First-principles data

1. orthorhombic Li2ZrO3 (space group Cmmm), (010) surface plane, d_slab = 9.5 Å: HSEsol electron affinity 1.8 eV
2. monoclinic ordered PbSn2S1.5Se1.5 (space group P2/m), (110) surface plane, d_slab = 7.2 Å: vdW-DF2 electron affinity 4.7 eV
3. tetragonal BaCuAs (space group I41md), (110) surface plane, d_slab = 7.8 Å: rev-vdW-DF2 electron affinity 3.2 eV
4. orthorhombic ordered InP0.5As0.5 (space group Pmn21), (110) surface plane, d_slab = 8.2 Å: DFT-PBEsol electron affinity 4.1 eV
5. monoclinic Pb3Se2Te (space group P2/m), (110) surface plane, d_slab = 3.8 Å: DFT-PBEsol electron affinity 4.0 eV
6. monoclinic V2O5 (space group P21/c), nanosheet, 1-layer slab: DFT (LDA) electron affinity 6.7 eV [experiment: V2O5 (Pmmn): electron affinity 6.46 eV]
7. cubic Ba2CaTeO6 (space group Fm-3m), (110) surface plane, d_slab = 11.8 Å: DFT-HSE06 electron affinity 2.5 eV
8. h-BN (space group P63/mmc), sheet, 3 layers: rMGGAC electron affinity 0.8 eV [experiment: BN (cubic, F-43m): electron affinity -0.3 eV]